Relaxed structures from a DFT study of P on Se's site in free-standing monolayer WSe2 (2H) under 4% biaxial tension

They can include metastable forms and reference structures, such as a clean host or a free molecule. Learned potentials proposed many of the starting structures, and made any amorphous part.

A slab (PSe71W36, charge -2, net moment 1 μB), relaxed in r2SCAN+rVV10:
108
Lattice="20.5869 0 0 -10.2934 17.8287 0 0 0 19" pbc="T T F"
Se 0 1.981 7.839
Se 3.429 1.972 7.91
Se 6.86 1.977 7.922
Se 10.294 1.978 7.926
Se 13.727 1.977 7.922
Se 17.159 1.972 7.91
Se 5.142 4.949 7.917
Se 8.577 4.949 7.924
Se 12.011 4.949 7.924
Se 15.445 4.949 7.917
Se -1.706 4.953 7.91
Se 1.707 4.953 7.911
Se -3.427 7.923 7.921
Se 0 7.926 7.918
Se 3.428 7.923 7.921
Se 6.859 7.922 7.925
Se 10.294 7.922 7.925
Se 13.728 7.923 7.925
Se -5.144 10.894 7.925
Se -1.714 10.895 7.926
Se 1.715 10.895 7.926
Se 5.145 10.894 7.925
Se 8.577 10.897 7.925
Se 12.011 10.897 7.925
Se -6.86 13.869 7.922
Se -3.43 13.866 7.927
Se 0 13.865 7.927
Se 3.43 13.866 7.926
Se 6.861 13.869 7.922
Se 10.294 13.87 7.916
Se -8.572 16.844 7.912
Se -5.143 16.835 7.918
Se -1.714 16.836 7.926
Se 1.715 16.836 7.926
Se 5.144 16.835 7.917
Se 8.573 16.844 7.912
W 3.436 -0.001 9.53
W 17.152 -0.001 9.53
W 0 0.056 9.513
W -1.669 2.943 9.513
W 1.669 2.943 9.513
W 5.138 2.968 9.531
W 8.575 2.968 9.541
W 12.013 2.968 9.541
W 15.45 2.967 9.531
W -3.424 5.938 9.531
W 0 5.944 9.53
W 3.425 5.938 9.531
W 6.858 5.938 9.538
W 10.294 5.94 9.541
W 13.73 5.938 9.538
W -5.141 8.912 9.541
W -1.713 8.912 9.54
W 1.714 8.912 9.54
W 5.142 8.912 9.541
W 8.577 8.914 9.541
W 12.011 8.914 9.541
W -6.859 11.888 9.541
W -3.43 11.885 9.543
W 0 11.885 9.544
W 3.431 11.885 9.543
W 6.86 11.889 9.541
W 10.294 11.892 9.538
W -8.58 14.863 9.531
W -5.146 14.86 9.54
W -1.714 14.856 9.544
W 1.715 14.856 9.544
W 5.147 14.86 9.54
W 8.581 14.863 9.531
W -3.434 17.824 9.54
W 0 17.827 9.543
W 3.434 17.825 9.54
P 0 1.981 11.043
Se 3.399 1.983 11.142
Se 17.189 1.983 11.141
Se -1.701 4.921 11.141
Se 1.701 4.921 11.141
Se 15.453 4.944 11.15
Se -8.597 16.865 11.14
Se 8.597 16.865 11.139
Se 6.851 1.98 11.154
Se 10.294 1.98 11.158
Se 13.737 1.98 11.154
Se 5.135 4.945 11.15
Se 8.575 4.95 11.156
Se 12.013 4.95 11.156
Se -3.425 7.913 11.156
Se 0 7.915 11.156
Se 3.426 7.913 11.156
Se 6.859 7.92 11.155
Se 10.294 7.922 11.157
Se 13.729 7.92 11.156
Se -5.146 10.893 11.159
Se -1.715 10.892 11.159
Se 1.715 10.892 11.159
Se 5.147 10.894 11.159
Se 8.579 10.899 11.155
Se 12.009 10.899 11.156
Se -6.867 13.876 11.155
Se -3.433 13.867 11.159
Se 0.001 13.865 11.161
Se 3.434 13.867 11.159
Se 6.868 13.876 11.155
Se 10.294 13.879 11.151
Se -5.152 16.84 11.157
Se -1.717 16.838 11.16
Se 1.718 16.838 11.159
Se 5.153 16.84 11.157

A slab (PSe71W36, net moment 1 μB), relaxed in HSE06:
108
Lattice="20.5122 0 0 -10.2561 17.7641 0 0 0 19" pbc="T T F"
Se 0 1.974 7.859
Se 3.432 1.96 7.9
Se 6.843 1.971 7.905
Se 10.256 1.973 7.905
Se 13.67 1.971 7.905
Se 17.081 1.96 7.901
Se 5.126 4.933 7.905
Se 8.547 4.934 7.905
Se 11.966 4.934 7.905
Se 15.387 4.933 7.905
Se -1.704 4.952 7.901
Se 1.704 4.952 7.901
Se -3.418 7.901 7.905
Se 0 7.907 7.904
Se 3.419 7.901 7.905
Se 6.837 7.895 7.905
Se 10.256 7.895 7.904
Se 13.675 7.895 7.905
Se -5.127 10.856 7.905
Se -1.709 10.859 7.905
Se 1.71 10.859 7.905
Se 5.128 10.856 7.905
Se 8.547 10.856 7.905
Se 11.966 10.856 7.905
Se -6.832 13.813 7.905
Se -3.415 13.815 7.905
Se 0 13.816 7.905
Se 3.416 13.815 7.905
Se 6.832 13.813 7.905
Se 10.256 13.819 7.905
Se -8.529 16.773 7.9
Se -5.117 16.771 7.904
Se -1.706 16.775 7.905
Se 1.706 16.775 7.905
Se 5.118 16.771 7.904
Se 8.529 16.773 7.901
W 0 -0.001 9.509
W 10.256 0 9.523
W -1.71 2.961 9.509
W 1.71 2.961 9.509
W 5.132 2.956 9.518
W 8.549 2.96 9.522
W 11.964 2.96 9.522
W 15.381 2.956 9.519
W -3.416 5.927 9.518
W 0 5.937 9.522
W 3.416 5.927 9.518
W 6.836 5.92 9.521
W 10.256 5.922 9.521
W 13.677 5.92 9.521
W -5.128 8.884 9.522
W -1.709 8.888 9.523
W 1.71 8.888 9.523
W 5.128 8.884 9.522
W 8.547 8.882 9.521
W 11.965 8.882 9.521
W -6.835 11.841 9.522
W -3.418 11.843 9.523
W 0 11.845 9.523
W 3.419 11.843 9.523
W 6.836 11.841 9.522
W 10.256 11.845 9.521
W -8.54 14.803 9.518
W -5.123 14.8 9.522
W -1.707 14.802 9.523
W 1.708 14.802 9.523
W 5.123 14.8 9.523
W 8.541 14.803 9.518
W -6.823 17.756 9.522
W -3.413 17.761 9.522
W 3.414 17.761 9.523
W 6.824 17.756 9.522
P 0 1.974 10.88
Se 3.42 1.967 11.132
Se 6.84 1.972 11.138
Se 10.256 1.974 11.14
Se 13.672 1.972 11.139
Se 17.093 1.967 11.132
Se -1.704 4.938 11.132
Se 1.704 4.938 11.132
Se 5.125 4.932 11.136
Se 8.546 4.935 11.138
Se 11.966 4.935 11.138
Se 15.388 4.932 11.136
Se -3.418 7.898 11.139
Se 0 7.906 11.141
Se 3.419 7.898 11.139
Se 6.838 7.894 11.138
Se 10.256 7.895 11.138
Se 13.675 7.894 11.138
Se -5.128 10.856 11.14
Se -1.709 10.859 11.141
Se 1.71 10.859 11.141
Se 5.128 10.856 11.14
Se 8.548 10.856 11.138
Se 11.965 10.856 11.138
Se -6.834 13.815 11.138
Se -3.416 13.815 11.14
Se 0 13.816 11.141
Se 3.416 13.815 11.141
Se 6.835 13.815 11.139
Se 10.256 13.82 11.136
Se -8.54 16.779 11.132
Se -5.118 16.771 11.141
Se -1.706 16.775 11.14
Se 1.707 16.775 11.141
Se 5.118 16.771 11.141
Se 8.541 16.78 11.132

A slab (PSe71W36, charge -1), relaxed in HSE06:
108
Lattice="20.5122 0 0 -10.2561 17.7641 0 0 0 19" pbc="T T F"
Se 0 1.974 7.838
Se 3.419 1.964 7.908
Se 6.837 1.971 7.922
Se 10.256 1.972 7.926
Se 13.675 1.971 7.922
Se 17.093 1.964 7.908
Se -1.701 4.94 7.908
Se 1.701 4.939 7.908
Se 5.126 4.933 7.916
Se 8.546 4.932 7.926
Se 11.966 4.932 7.926
Se 15.386 4.933 7.916
Se -3.416 7.897 7.922
Se 0 7.902 7.918
Se 3.416 7.897 7.922
Se 6.835 7.896 7.926
Se 10.256 7.895 7.926
Se 13.677 7.896 7.926
Se -5.126 10.857 7.926
Se -1.708 10.858 7.927
Se 1.708 10.858 7.927
Se 5.126 10.857 7.927
Se 8.545 10.858 7.926
Se 11.967 10.858 7.926
Se -6.835 13.819 7.922
Se -3.417 13.816 7.927
Se 0 13.817 7.928
Se 3.416 13.816 7.927
Se 6.835 13.819 7.923
Se 10.256 13.819 7.916
Se -8.538 16.782 7.908
Se -5.122 16.774 7.918
Se -1.708 16.776 7.927
Se 1.708 16.775 7.927
Se 5.122 16.774 7.918
Se 8.538 16.782 7.908
W 0 0.049 9.506
W 10.256 -0.001 9.544
W -1.667 2.936 9.505
W 1.667 2.936 9.506
W 5.122 2.96 9.529
W 8.545 2.958 9.541
W 11.967 2.958 9.541
W 15.39 2.96 9.53
W -3.415 5.917 9.53
W 0 5.927 9.527
W 3.415 5.917 9.529
W 6.833 5.919 9.538
W 10.256 5.92 9.542
W 13.679 5.919 9.538
W -5.124 8.882 9.541
W -1.706 8.882 9.54
W 1.706 8.882 9.54
W 5.124 8.882 9.541
W 8.546 8.883 9.542
W 11.966 8.883 9.542
W -6.835 11.846 9.541
W -3.418 11.843 9.544
W 0 11.844 9.545
W 3.418 11.843 9.544
W 6.835 11.846 9.541
W 10.256 11.848 9.538
W -8.549 14.809 9.53
W -5.127 14.806 9.54
W -1.708 14.803 9.545
W 1.708 14.803 9.545
W 5.126 14.806 9.54
W 8.549 14.809 9.53
W -6.833 17.762 9.527
W -3.42 17.762 9.54
W 3.42 17.761 9.54
W 6.833 17.762 9.527
P 0 1.974 11.039
Se 3.384 1.977 11.136
Se 17.128 1.977 11.136
Se -1.695 4.903 11.136
Se 1.695 4.903 11.136
Se 5.117 4.928 11.149
Se 15.395 4.928 11.149
Se 10.256 13.83 11.149
Se -8.567 16.806 11.136
Se 8.567 16.806 11.136
Se 6.826 1.974 11.153
Se 10.256 1.974 11.158
Se 13.687 1.974 11.153
Se 8.543 4.933 11.155
Se 11.969 4.933 11.155
Se -3.413 7.885 11.153
Se 0 7.888 11.155
Se 3.413 7.885 11.153
Se 6.834 7.893 11.155
Se 10.256 7.895 11.157
Se 13.678 7.893 11.155
Se -5.128 10.856 11.158
Se -1.709 10.854 11.159
Se 1.709 10.854 11.159
Se 5.128 10.856 11.159
Se 8.547 10.86 11.155
Se 11.965 10.86 11.155
Se -6.843 13.827 11.153
Se -3.421 13.818 11.159
Se 0 13.817 11.162
Se 3.421 13.818 11.159
Se 6.843 13.827 11.153
Se -5.134 16.781 11.155
Se -1.711 16.778 11.159
Se 1.711 16.778 11.159
Se 5.134 16.781 11.155

A slab (PSe71W36, charge +1), relaxed in rev-vdW-DF2:
108
Lattice="20.6193 0 0 -10.3097 17.8569 0 0 0 19" pbc="T T F"
Se 0 1.984 7.836
Se 3.446 1.971 7.895
Se 6.881 1.979 7.891
Se 10.31 1.983 7.885
Se 13.738 1.98 7.891
Se 17.173 1.971 7.895
Se -1.712 4.975 7.895
Se 1.712 4.975 7.895
Se 5.156 4.961 7.89
Se 8.593 4.961 7.886
Se 12.027 4.961 7.886
Se 15.463 4.961 7.89
Se -3.437 7.946 7.891
Se 0 7.948 7.89
Se 3.437 7.946 7.891
Se 6.874 7.937 7.886
Se 10.31 7.936 7.885
Se 13.745 7.937 7.886
Se -5.154 10.913 7.885
Se -1.718 10.918 7.886
Se 1.718 10.918 7.886
Se 5.154 10.913 7.885
Se 8.591 10.911 7.886
Se 12.028 10.911 7.886
Se -6.865 13.884 7.892
Se -3.431 13.886 7.886
Se 0 13.889 7.886
Se 3.431 13.886 7.886
Se 6.865 13.884 7.891
Se 10.31 13.887 7.89
Se -8.575 16.863 7.895
Se -5.145 16.859 7.89
Se -1.714 16.861 7.886
Se 1.714 16.861 7.886
Se 5.145 16.859 7.89
Se 8.576 16.863 7.895
W 0 0.007 9.526
W 10.31 -0.001 9.522
W -1.712 2.973 9.526
W 1.712 2.973 9.526
W 5.162 2.971 9.521
W 8.597 2.977 9.522
W 12.022 2.977 9.522
W 15.457 2.972 9.521
W -3.436 5.961 9.521
W 0 5.973 9.532
W 3.436 5.961 9.521
W 6.872 5.952 9.521
W 10.31 5.953 9.521
W 13.747 5.952 9.521
W -5.158 8.933 9.522
W -1.719 8.937 9.524
W 1.719 8.937 9.524
W 5.159 8.933 9.522
W 8.592 8.928 9.521
W 12.027 8.928 9.521
W -6.871 11.899 9.522
W -3.436 11.905 9.523
W 0 11.907 9.523
W 3.436 11.905 9.522
W 6.871 11.899 9.522
W 10.31 11.905 9.521
W -8.584 14.877 9.521
W -5.148 14.875 9.524
W -1.716 14.879 9.523
W 1.716 14.879 9.523
W 5.148 14.875 9.524
W 8.584 14.877 9.521
W -6.855 17.846 9.532
W 6.855 17.847 9.532
W -3.428 17.853 9.524
W 3.428 17.853 9.524
P 0 1.984 10.889
Se 3.447 1.978 11.154
Se 6.883 1.981 11.156
Se 10.31 1.984 11.161
Se 13.736 1.982 11.156
Se 17.173 1.978 11.154
Se -1.718 4.972 11.154
Se 1.717 4.972 11.154
Se 5.156 4.961 11.156
Se 8.592 4.961 11.158
Se 12.027 4.961 11.158
Se 15.463 4.961 11.155
Se -3.439 7.946 11.156
Se 3.439 7.947 11.156
Se 6.874 7.937 11.158
Se 10.31 7.936 11.156
Se 13.745 7.937 11.158
Se 0 7.959 11.163
Se -5.155 10.913 11.161
Se -1.719 10.92 11.16
Se 1.719 10.92 11.16
Se 5.155 10.913 11.161
Se 8.592 10.911 11.158
Se 12.028 10.911 11.158
Se -6.866 13.881 11.157
Se -3.431 13.885 11.161
Se 0 13.889 11.159
Se 3.431 13.885 11.16
Se 6.866 13.881 11.156
Se 10.31 13.887 11.156
Se -8.581 16.859 11.154
Se -5.135 16.854 11.164
Se -1.712 16.862 11.161
Se 1.712 16.862 11.16
Se 5.135 16.854 11.163
Se 8.581 16.86 11.154

A slab (PSe71W36, net moment 1 μB), relaxed in rev-vdW-DF2:
108
Lattice="20.6193 0 0 -10.3097 17.8569 0 0 0 19" pbc="T T F"
Se -0.001 1.984 7.835
Se 3.443 1.975 7.89
Se 6.879 1.98 7.893
Se 10.31 1.982 7.892
Se 13.741 1.979 7.894
Se 17.175 1.973 7.892
Se -1.713 4.972 7.892
Se 1.712 4.973 7.892
Se 5.154 4.96 7.892
Se 8.591 4.96 7.893
Se 12.028 4.959 7.893
Se 15.465 4.96 7.893
Se -3.436 7.943 7.893
Se 0 7.947 7.892
Se 3.436 7.944 7.894
Se 6.873 7.938 7.893
Se 10.31 7.936 7.894
Se 13.747 7.937 7.893
Se -5.153 10.913 7.892
Se -1.717 10.917 7.892
Se 1.718 10.918 7.892
Se 5.153 10.914 7.892
Se 8.59 10.913 7.893
Se 12.028 10.913 7.893
Se -6.867 13.886 7.893
Se -3.432 13.887 7.891
Se 0 13.888 7.891
Se 3.432 13.887 7.892
Se 6.866 13.885 7.894
Se 10.309 13.89 7.892
Se -8.579 16.864 7.89
Se -5.146 16.86 7.891
Se -1.715 16.862 7.891
Se 1.714 16.861 7.892
Se 5.145 16.858 7.893
Se 8.577 16.863 7.892
W 0 0.018 9.516
W 10.309 -0.001 9.528
W -1.703 2.966 9.517
W 1.7 2.967 9.517
W 5.158 2.972 9.522
W 8.594 2.975 9.528
W 12.025 2.975 9.528
W 15.461 2.971 9.524
W -3.435 5.957 9.524
W -0.001 5.967 9.528
W 3.434 5.957 9.523
W 6.871 5.952 9.527
W 10.31 5.952 9.528
W 13.747 5.952 9.527
W -5.155 8.931 9.528
W -1.718 8.935 9.528
W 1.718 8.936 9.528
W 5.155 8.932 9.528
W 8.591 8.929 9.528
W 12.029 8.929 9.528
W -6.871 11.903 9.528
W -3.436 11.905 9.528
W 0 11.907 9.528
W 3.436 11.905 9.529
W 6.871 11.903 9.528
W 10.309 11.906 9.527
W -8.586 14.881 9.522
W -5.149 14.878 9.527
W -1.716 14.879 9.528
W 1.715 14.879 9.529
W 5.149 14.876 9.529
W 8.585 14.879 9.524
W 6.859 17.849 9.528
W -6.861 17.85 9.526
W -3.431 17.853 9.527
W 3.43 17.852 9.529
P -0.002 1.984 10.943
Se 3.431 1.981 11.152
Se 6.874 1.982 11.16
Se 10.309 1.983 11.165
Se 13.744 1.981 11.162
Se 17.188 1.98 11.154
Se -1.712 4.957 11.154
Se 1.711 4.958 11.153
Se 5.15 4.958 11.158
Se 8.59 4.96 11.162
Se 12.029 4.959 11.163
Se 15.468 4.958 11.159
Se -3.435 7.939 11.161
Se 0 7.948 11.164
Se 3.435 7.939 11.161
Se 6.872 7.936 11.163
Se 10.31 7.936 11.162
Se 13.747 7.936 11.162
Se -5.154 10.913 11.164
Se -1.718 10.917 11.164
Se 1.718 10.917 11.165
Se 5.154 10.913 11.165
Se 8.591 10.914 11.163
Se 12.028 10.914 11.162
Se -6.87 13.888 11.16
Se -3.433 13.887 11.164
Se -0.001 13.888 11.165
Se 3.432 13.887 11.165
Se 6.87 13.888 11.162
Se 10.31 13.893 11.158
Se -8.591 16.873 11.152
Se -5.146 16.86 11.162
Se -1.716 16.862 11.164
Se 1.714 16.862 11.165
Se 5.144 16.858 11.164
Se 8.591 16.871 11.153

A slab (PSe71W36, charge -1), relaxed in rev-vdW-DF2:
108
Lattice="20.6193 0 0 -10.3097 17.8569 0 0 0 19" pbc="T T F"
Se 0.001 1.983 7.817
Se 3.436 1.976 7.891
Se 6.874 1.98 7.905
Se 10.31 1.982 7.909
Se 13.745 1.98 7.905
Se 17.182 1.975 7.89
Se -1.71 4.965 7.891
Se 1.71 4.964 7.891
Se 5.153 4.959 7.898
Se 8.591 4.958 7.909
Se 12.028 4.958 7.908
Se 15.466 4.959 7.898
Se -3.433 7.939 7.904
Se 0 7.944 7.9
Se 3.434 7.939 7.905
Se 6.871 7.938 7.909
Se 10.31 7.937 7.909
Se 13.749 7.937 7.909
Se -5.152 10.914 7.909
Se -1.717 10.915 7.911
Se 1.718 10.915 7.911
Se 5.153 10.914 7.909
Se 8.59 10.914 7.909
Se 12.03 10.915 7.909
Se -6.869 13.89 7.905
Se -3.434 13.888 7.911
Se 0 13.888 7.912
Se 3.434 13.888 7.911
Se 6.869 13.89 7.905
Se 10.31 13.892 7.899
Se -8.583 16.87 7.891
Se -5.149 16.861 7.9
Se -1.717 16.862 7.911
Se 1.716 16.862 7.911
Se 5.148 16.86 7.9
Se 8.583 16.869 7.892
W 10.309 -0.001 9.546
W 0.001 0.052 9.507
W -1.673 2.949 9.507
W 1.672 2.95 9.508
W 5.15 2.975 9.53
W 8.59 2.972 9.543
W 12.029 2.973 9.542
W 15.47 2.974 9.529
W -3.433 5.948 9.529
W 3.433 5.948 9.53
W 6.868 5.95 9.539
W 13.751 5.949 9.539
W 0 5.958 9.528
W 10.31 5.952 9.543
W -5.151 8.929 9.542
W -1.715 8.928 9.541
W 1.715 8.929 9.541
W 5.151 8.929 9.543
W 8.591 8.929 9.543
W 12.029 8.929 9.543
W -6.87 11.908 9.543
W -3.435 11.905 9.546
W 0 11.906 9.547
W 3.436 11.905 9.546
W 6.871 11.908 9.543
W 10.309 11.91 9.54
W -8.592 14.887 9.53
W -5.153 14.883 9.541
W -1.717 14.88 9.547
W 1.717 14.88 9.547
W 5.153 14.883 9.541
W 8.593 14.886 9.53
W -6.868 17.855 9.527
W -3.438 17.854 9.541
W 3.437 17.853 9.541
W 6.868 17.854 9.528
P -0.001 1.984 11.053
Se 3.404 1.987 11.154
Se 6.862 1.984 11.173
Se 10.31 1.984 11.178
Se 13.757 1.983 11.172
Se 17.216 1.987 11.154
Se -1.705 4.929 11.154
Se 1.704 4.931 11.155
Se 5.143 4.954 11.167
Se 8.587 4.959 11.175
Se 12.032 4.958 11.175
Se 15.476 4.953 11.167
Se -3.43 7.926 11.172
Se 0 7.929 11.174
Se 3.431 7.927 11.172
Se 6.87 7.934 11.175
Se 10.31 7.936 11.178
Se 13.75 7.934 11.175
Se -5.154 10.912 11.179
Se -1.718 10.91 11.179
Se 1.718 10.91 11.18
Se 5.155 10.913 11.179
Se 8.592 10.917 11.176
Se 12.027 10.917 11.175
Se -6.878 13.898 11.173
Se -3.438 13.89 11.18
Se 0 13.888 11.183
Se 3.438 13.89 11.18
Se 6.878 13.899 11.173
Se 10.31 13.902 11.168
Se -8.61 16.893 11.154
Se -5.161 16.869 11.174
Se -1.721 16.866 11.179
Se 1.72 16.866 11.179
Se 5.161 16.868 11.174
Se 8.611 16.892 11.154
